Calculated properties

At the DFT (r2SCAN) level, trigonal NaLiCl2 [P3m1] shows a ρ_calc of 1.91 g cm⁻³, a signed distance to the hull of all other phases (positive above) of 51 meV per atom and a cohesive energy (E_coh) of 3.35 eV per atom. At the DFT (PBEsol) level, NaAgZn4Sc2O8 [R-3m] shows a G of 46 GPa and a Young's modulus (Y) of 123 GPa. According to hybrid DFT (HSE06), monoclinic Zr4O5N2 [Cc] has a calculated Eg of 3.9 eV. At the DFT (r2SCAN) level, hexagonal BiTa3S6 [P63/mcm] shows a ρ_calc of 7.54 g cm⁻³, a signed distance to the hull of all other phases (positive above) of 22 meV per atom and a cohesive energy (E_coh) of 5.47 eV per atom. According to r2SCAN+rVV10, the (212) surface of tetragonal HfTa2Sb [P42/mmc] has a γ_surf of 1.9 J/m^2. According to r2SCAN+U, tetragonal Ag2BiNi2(AsO4)3 [I41/acd] has a ρ_calc of 6.55 g cm⁻³ and a signed distance to the hull of all other phases (positive above) of 31 meV per atom. At the DFT (r2SCAN) level, orthorhombic Cd2ZnO3 [Imm2] shows a lattice contribution to the thermal conductivity along a at 300 K (Boltzmann transport, r2SCAN functional) of 12.37 W/(m K), a r2SCAN lattice thermal conductivity κL in the b direction at 300 K from the phonon Boltzmann equation of 9.08 W/(m K), a lattice contribution to the c-axis thermal conductivity at 300 K from Boltzmann transport theory at the r2SCAN level of 9.93 W/(m K), a r2SCAN BTE mean free path Λ50 at 50% thermal conductivity accumulation at 300 K of 37.8 nm, an isotopically pure average lattice thermal conductivity at 300 K (r2SCAN, BTE) of 10.77 W/(m K) and a τ_4ph⁻¹/τ_tot⁻¹ for heat-carrying modes (r2SCAN-BTE, T = 300 K) of 15.0 %. According to PBEsol, with the gap widened to HSE06's, orthorhombic CdAs2 (cadmium diarsenide) [Pna21] (carriers: holes) has an ε∞ (scissor-corrected to the HSE06 gap) of 10.3 and a static relative permittivity εr with the bandgap opened to match HSE06 of 12.2. According to DFT (r2SCAN), hexagonal Na6ZnO4 [P63mc] has a bulk modulus of 62 GPa. According to r2SCAN+rVV10, the (201) surface of orthorhombic NOF3 (nitrogen oxide trifluoride) [Pnma] has a γ_surf of 0.1 J/m^2. According to DFT (r2SCAN), DyCuCd [P-62m] has a plasma energy ħω_p (r2SCAN) of 4.27 eV, a r2SCAN square-wire resistivity ρ (w = 8 nm, T = 300 K) of 21.2 uOhm cm, a ρph(77 K) from Ziman's formula with r2SCAN of 4.90 uOhm cm, a τ_Drude (300 K, r2SCAN) of 11.1 fs, a phonon-limited temperature coefficient of resistivity α (r2SCAN, 300 K) of 0.346 % per K and a ρ_max/ρ_min over crystal directions in r2SCAN of 1.77. At the Boltzmann equation in r2SCAN level, sulvanite-type copper tantalum telluride (temperature: 300) shows a lattice thermal conductivity (κxx + κyy + κzz)/3 at 300 K (r2SCAN, BTE) of 4.43 W/(m K), a lattice thermal conductivity along the least conductive direction at 300 K (BTE, r2SCAN) of 4.43 W/(m K), a ratio of maximum to minimum directional lattice thermal conductivity at 300 K from the Boltzmann transport equation with the r2SCAN functional of 1.00, an average frequency-normalised phonon broadening at 300 K at the r2SCAN level of 1.3 % and a r2SCAN BTE coherent share of κ_lat at 300 K of 0.98 %. According to Meep, on r2SCAN with the gap of HSE06, orthorhombic ThZrGe2NbN7 [Cmm2] has a zone efficiency of a planar lens at 532 nm of 69 %. At the Boltzmann equation in the hybrid HSE06 level, CsLiGa2S2Cl4 [P1] (temperature: 300) shows an orientation-averaged phonon thermal conductivity at 300 K calculated with the HSE06 hybrid functional of 0.44 W/(m K), a HSE06 Boltzmann-transport lattice thermal conductivity κl along the poorest-conducting direction at 300 K of 0.37 W/(m K), a max/min LTC anisotropy at 300 K (DFT-HSE06 + BTE) of 1.58, a mode-averaged relative phonon linewidth ⟨Γ/ω⟩ (HSE06 + BTE, 300 K) of 5.58 % and a ratio of coherences' conductivity κC to total lattice thermal conductivity at 300 K (Boltzmann equation, HSE06) of 30.52 %. At the Meep, on r2SCAN+U level, KNi4O8 [I4/m] shows a wire grid polarizer contrast ratio at 365 nm of 20.9 dB and a wire grid polarizer transmission (365 nm) of 66 %. At the hybrid DFT (HSE06) level, trigonal Mo4Sb6Te17 [P312] shows a calculated direct gap Eg^dir of 1.06 eV.